First-principles data

Compound; Symmetry; Functional; Result
YCu2GeSi; I4mm; PET-OMat-S (machine-learned potential); volume per atom 16.4 Å^3/atom
Sc2Si; Cmcm; SevenNet-l3i5 (machine-learned potential); volume per atom 20.8 Å^3/atom
MgH2; Pnma; r²SCAN; "G_VRH 28.42 GPa; VRH Young's modulus 74.37 GPa; Hill-averaged Poisson ratio 0.309; longitudinal wave speed cL in a polycrystal 7.542 km s⁻¹; shear sound speed (polycrystalline) 3.968 km s⁻¹"
Ti3CoRh2; P4/mmm; PET-OMat-S (machine-learned potential); softest optical mode frequency at q = 0 (negative if unstable) 65.25 cm⁻¹
EuMg₂Ag; Cmcm, #63; PET-OMat-S (machine-learned potential); volume per atom 25.7 Å^3/atom
Zr₂AgIn; Pmmm, #47; HISS; softest optical mode frequency at q = 0 (negative if unstable) 96.93 cm⁻¹
Ti₃MoAl₂; P-3m1, #164; HSE06; volume per atom 15.8 Å^3/atom
BaAuAlGe2; I4mm; HSEsol+SOC; volume per atom 21.9 Å^3/atom